According to PBEsol, Zr₄IrGa (I422) has a ρ_0λ within the basal plane of 34.43 10⁻¹⁶ Ω m², a ρλ product along [001] of 9.236 10⁻¹⁶ Ω m², a Poisson's ratio (Hill) of 0.367, a longitudinal wave speed c_L in a polycrystal of 4.596 km s⁻¹, a v_t (polycrystal) of 2.106 km s⁻¹ and an elastic Debye temperature θ_D of 262.8 K.
According to PBEsol, Zr₂SnN (R3m) (on the lattice of Ti2SnN) has a ρ_0λ within the basal plane of 9.519 10⁻¹⁶ Ω m².
According to PBEsol, Ti₃Ni (P4/mmm) has a ρ_0λ within the basal plane of 10.34 10⁻¹⁶ Ω m² and a ρλ product along [001] of 12.91 10⁻¹⁶ Ω m².
According to PBEsol, Sc₂MgZn (P4/mmm) (on the lattice of Sc2AgZn) has a ρ_0λ within the basal plane of 11.20 10⁻¹⁶ Ω m² and a ρλ product along [001] of 12.65 10⁻¹⁶ Ω m².
According to r²SCAN, BaAlCu₂ (R3m) has a ρ_0λ within the basal plane of 10.38 10⁻¹⁶ Ω m² and a ρλ product along [001] of 39.59 10⁻¹⁶ Ω m².
At the PBEsol level, YPt₃B (P4mm) shows a ρ_0λ within the basal plane of 24.52 10⁻¹⁶ Ω m², a ρλ product along [001] of 19.14 10⁻¹⁶ Ω m², a Poisson's ratio (Hill) of 0.359, a longitudinal wave speed c_L in a polycrystal of 4.428 km s⁻¹, a v_t (polycrystal) of 2.078 km s⁻¹ and an elastic Debye temperature θ_D of 279.3 K.
According to PBEsol, SrCuSn3 (I4mm) has a ρ_0λ within the basal plane of 14.04 10⁻¹⁶ Ω m², a ρλ product along [001] of 56.13 10⁻¹⁶ Ω m², a Poisson's ratio (Hill) of 0.351, a longitudinal wave speed c_L in a polycrystal of 3.499 km s⁻¹, a v_t (polycrystal) of 1.675 km s⁻¹ and an elastic Debye temperature θ_D of 191.2 K.
According to r²SCAN, LaNiGe (P6̄m2) has a ρ_0λ within the basal plane of 10.65 10⁻¹⁶ Ω m² and a ρλ product along [001] of 34.41 10⁻¹⁶ Ω m².
At the PBEsol level, Zr₃AuZn₂ (P4mm) shows a ρ_0λ within the basal plane of 18.08 10⁻¹⁶ Ω m², a ρλ product along [001] of 63.16 10⁻¹⁶ Ω m², a Poisson's ratio (Hill) of 0.352, a longitudinal wave speed c_L in a polycrystal of 4.418 km s⁻¹, a v_t (polycrystal) of 2.113 km s⁻¹ and an elastic Debye temperature θ_D of 267.3 K.
According to r²SCAN, CaTiNi₂ (P4/mmm) has a ρ_0λ within the basal plane of 10.24 10⁻¹⁶ Ω m² and a ρλ product along [001] of 17.12 10⁻¹⁶ Ω m².
According to r²SCAN+rVV10, LuNiCuZn (R3m) has a ρ_0λ within the basal plane of 7.662 10⁻¹⁶ Ω m² and a ρλ product along [001] of 15.81 10⁻¹⁶ Ω m².
According to PBEsol, Pt2Pd (I4/mmm) has a ρ_0λ within the basal plane of 4.024 10⁻¹⁶ Ω m² and a ρλ product along [001] of 4.071 10⁻¹⁶ Ω m².
According to r²SCAN, Nb₂PtPd (I4/mmm) has a ρ_0λ within the basal plane of 7.553 10⁻¹⁶ Ω m² and a ρλ product along [001] of 8.010 10⁻¹⁶ Ω m².
According to r²SCAN, Hf₂ZrAg (P4/mmm) (on the lattice of Hf2NbAg) has a ρ_0λ within the basal plane of 7.320 10⁻¹⁶ Ω m² and a ρλ product along [001] of 14.43 10⁻¹⁶ Ω m².
At the PBEsol level, CaPt₂B₂C (I4/mmm) shows a ρ_0λ within the basal plane of 26.16 10⁻¹⁶ Ω m², a ρλ product along [001] of 27.24 10⁻¹⁶ Ω m², a Poisson's ratio (Hill) of 0.331, a longitudinal wave speed c_L in a polycrystal of 5.395 km s⁻¹, a v_t (polycrystal) of 2.710 km s⁻¹ and an elastic Debye temperature θ_D of 387.4 K.
According to r²SCAN+rVV10, TaAg (P4/mmm) has a ρ_0λ within the basal plane of 5.365 10⁻¹⁶ Ω m² and a ρλ product along [001] of 13.08 10⁻¹⁶ Ω m².
At the PBEsol level, TiGeAs (P4/nmm) shows a ρ_0λ within the basal plane of 10.81 10⁻¹⁶ Ω m², a ρλ product along [001] of 49.16 10⁻¹⁶ Ω m², a Poisson's ratio (Hill) of 0.206, a longitudinal wave speed c_L in a polycrystal of 6.091 km s⁻¹, a v_t (polycrystal) of 3.707 km s⁻¹ and an elastic Debye temperature θ_D of 482.0 K.
According to r²SCAN, La₂AgCu (P4/mmm) has a ρ_0λ within the basal plane of 11.34 10⁻¹⁶ Ω m² and a ρλ product along [001] of 15.47 10⁻¹⁶ Ω m².
At the r²SCAN level, LaYGa₂ (P4/mmm) shows a ρ_0λ within the basal plane of 17.17 10⁻¹⁶ Ω m² and a ρλ product along [001] of 29.11 10⁻¹⁶ Ω m².
According to PBEsol, Ta₃In (P4/mmm) has a ρ_0λ within the basal plane of 14.80 10⁻¹⁶ Ω m², a ρλ product along [001] of 25.26 10⁻¹⁶ Ω m², a Poisson's ratio (Hill) of 0.295, a longitudinal wave speed c_L in a polycrystal of 4.311 km s⁻¹, a v_t (polycrystal) of 2.322 km s⁻¹ and an elastic Debye temperature θ_D of 292.6 K.
According to r²SCAN, AuAs (I4/mmm) has a ρ_0λ within the basal plane of 7.012 10⁻¹⁶ Ω m² and a ρλ product along [001] of 69.21 10⁻¹⁶ Ω m².
At the PBEsol level, ZrNb₂C₂ (R3̄m) shows a ρ_0λ within the basal plane of 22.11 10⁻¹⁶ Ω m², a ρλ product along [001] of 26.54 10⁻¹⁶ Ω m², a Poisson's ratio (Hill) of 0.265, a longitudinal wave speed c_L in a polycrystal of 7.350 km s⁻¹, a v_t (polycrystal) of 4.158 km s⁻¹ and an elastic Debye temperature θ_D of 579.9 K.
At the r²SCAN level, ZrPt₂Cu (I4/mmm) (on the lattice of TiPt2Cu) shows a ρ_0λ within the basal plane of 18.83 10⁻¹⁶ Ω m² and a ρλ product along [001] of 7.867 10⁻¹⁶ Ω m².
At the PBEsol level, BaMgCu (P4/nmm) shows a ρ_0λ within the basal plane of 12.47 10⁻¹⁶ Ω m², a ρλ product along [001] of 20.99 10⁻¹⁶ Ω m², a Poisson's ratio (Hill) of 0.261, a longitudinal wave speed c_L in a polycrystal of 2.760 km s⁻¹, a v_t (polycrystal) of 1.571 km s⁻¹ and an elastic Debye temperature θ_D of 170.6 K.